## Ta3Pd2PtIn3 (P-62m, No. 189)
DFT-HSE06 results
density of states within about 0.2 eV of the Fermi energy: 0.323 states/eV per atom